DFT-HSE06 run on zinc-blende beryllium selenide in F-43m finished: computed band gap = 3.55 eV; vs experiment: band gap 4.0 eV
DFT-PBE run on ordered YSc0.5In0.5N2 in I-4m2, +1.5% isotropic strain within the (001) plane finished: computed band gap = 0.84 eV
MS2 run on HfVSe4, sheet finished: computed band gap = 0.00 eV
RPBE run on VTiSi2 in Cmmm, under 12 GPa finished: computed band gap = 0.00 eV
LAK run on PtCa in P213 finished: computed band gap = 0.18 eV
DFT (LDA) run on Si2CGe in Pmn21, -1.5% isotropic strain within the (001) plane finished: computed band gap = 0.00 eV
HSE06@PBE run on ordered WS0.75Se1.25 in P3m1, uniaxial strain ∥ [0001]: +2.25%, transverse dimensions constant finished: computed band gap = 1.26 eV
GW (G0W0 from PBE) run on anatase hafnium oxide in I41/amd finished: computed band gap = 6.28 eV; vs experiment: HfO2 (monoclinic, P21/c): band gap 5.8 eV